First-principles data

[PET-OMat-S (machine-learned potential)] Al₃P₂As (C222, #21), +2.4% (001) biaxial strain, out-of-plane dimension fixed: E(ε) − E(0) = 12.96 meV atom⁻¹, direction-averaged in-plane stress σ_ip (positive for tension) = 3.793 GPa
[SevenNet-0 (machine-learned potential)] TiTaO4 (I-4m2), +3% uniaxial strain along [100]: E(ε) − E(0) = 4.958 meV atom⁻¹, uniaxial stress (+ tensile, − compressive) = 5.088 GPa
[DFT (PBEsol)] CdSiMoO₆ (P312, #149), +1.2% axial strain in the [11̄00] direction: E(ε) − E(0) = 0.915 meV atom⁻¹, uniaxial stress (+ tensile, − compressive) = 2.293 GPa
[SevenNet-l3i5 (machine-learned potential)] In2Ga2SeTe3 (Fmm2), +3% uniaxial strain along [010]: E(ε) − E(0) = 2.196 meV atom⁻¹, uniaxial stress (+ tensile, − compressive) = 0.748 GPa
[Stillinger-Weber (force field)] Hg₇SeSTe₅ (Cm, #8), under biaxial strain of +0.75% in the (001) plane: E(ε) − E(0) = 0.772 meV atom⁻¹, direction-averaged in-plane stress σ_ip (positive for tension) = 0.522 GPa
[PET-OMat-S (machine-learned potential)] rhombohedral TiBaO₃, -4.5% axial strain in the [0001] direction: E(ε) − E(0) = 18.90 meV atom⁻¹, uniaxial stress (+ tensile, − compressive) = -10.50 GPa
[MACE-MPA-0 (machine-learned potential)] IrRhO₄ (Cmmm, #65), uniaxial [001] strain of +1.6%, laterally clamped: E(ε) − E(0) = 3.926 meV atom⁻¹, uniaxial stress (+ tensile, − compressive) = 7.021 GPa
[PBE+D3(BJ)] GaIn₃Se₃S (P3m1, #156), under biaxial strain of -1.2% in the (0001) plane: E(ε) − E(0) = 2.116 meV atom⁻¹, direction-averaged in-plane stress σ_ip (positive for tension) = -1.060 GPa